We ran rVV10 on TaNbI6Br2 (space group C2) (-0.75% uniaxial strain along [010]) and found that its volume is 34 Å3/atom.
When PtMoSe4 (platinum molybdenum selenide) (space group C2/m) is calculated with r²SCAN+rVV10, the volume is 21 Å3/atom.